Computed values

When the orthorhombic GdVO₃(001) surface (slab thickness = 5.3 Å) is calculated with HSE06 (remark: not the ground state; doubtful), the conduction band minimum below the vacuum level is 2.22 eV.
We ran r²SCAN on the (11-20) surface of CuZnAs (space group P63mc) (4.1 Å film) and found that its conduction band minimum below the vacuum level is 5.64 eV.
When the cuprite copper(I) oxide(311) surface (slab thickness = 6.4 Å) is calculated with vdW-DF2, the conduction band minimum below the vacuum level is 4.68 eV. Experimentally, Cu2O (cuprite, Pn-3m) has an electron affinity of 3.1 eV (300 K, approximate).
When the cubic ThNiPb(110) surface (space group F4̄3m, cubic) (slab thickness = 13.9 Å) is calculated with LDA, the conduction band minimum below the vacuum level is 3.71 eV.
When a slab cut parallel to the (010) plane of Li₂TlCl₃ (slab thickness of about 8 Å, indexed in the ordered cell, Tl atoms nearest the surface replaced with In) is calculated with GGA-PBEsol, the conduction band minimum below the vacuum level is 3.07 eV.
We ran GGA-PBEsol on the tetragonal ordered Mg₀.₅Hg₀.₂₅Zn₀.₂₅S(100) surface (space group I4̄2m, tetragonal) (slab thickness = 11.3 Å) and found that its conduction band minimum below the vacuum level is 4.03 eV.
When the monoclinic ordered Sn₀.₂₅Ge₀.₇₅(100) surface (space group C2, monoclinic) (H-passivated thin film, t = 10.4 Å) is calculated with HISS (remark: doubtful: this k-mesh is coarse for a metal), the conduction band minimum below the vacuum level is 3.43 eV.
We ran HSE06 on the (110) surface of BaPdS2 (space group Cmcm) (5.7 Å film) and found that its conduction band minimum below the vacuum level is 2.44 eV.